V_Ga near the interface of SiO₂ on the polar faces of GaN, 3.9 Å into the GaN from interface 2, the N face, (000-1), of GaN against SiO2, at a site bonded to 4 N by DFT-HSE06 (remark: one site in one model; not converged with the cell's size; an unsure charge correction; this method missed its lab check) → -2/-3 trap level above the GaN valence band edge 2.07 eV, CTL (-2/-3) depth below the GaN CBM 1.14 eV, defect level (-2/-3) above E_V of a-SiO₂ 3.14 eV, trap depth below the conduction band of amorphous SiO₂, -2/-3 transition 4.33 eV
substitutional Ga on the Al site near the interface of Al₂O₃ on GaN(0001), 4.9 Å into the amorphous Al2O3 from interface 2, the N face, (000-1), of GaN against Al2O3, at a site bonded to 5 O by DFT-HSE06 (remark: one site in one model; one charge is only metastable; includes a wider rearrangement of the stack; not converged with the cell's size; this method missed its lab check) → 0/-2 trap level above the GaN valence band edge 4.30 eV, CTL (0/-2) depth below the GaN CBM -1.09 eV, defect level (0/-2) above E_V of a-Al₂O₃ 5.23 eV, trap depth below the conduction band of amorphous Al₂O₃, 0/-2 transition 0.20 eV, -1/-2 trap level above the GaN valence band edge 3.36 eV, CTL (-1/-2) depth below the GaN CBM -0.15 eV